DFT results

We ran GGA-PBEsol on MnPtNi4 in Cmmm and found that its atomic volume is 11.6 Å³/atom.

When BaCr₂O₅ in Pmmn (+4.5% uniaxial strain along [001], other dimensions held) is calculated with PBEsol+DMFT, the max. long-lived d moment (PM state) is 1.923 μB and the maximum instantaneous local moment of a d shell is 2.290 μB.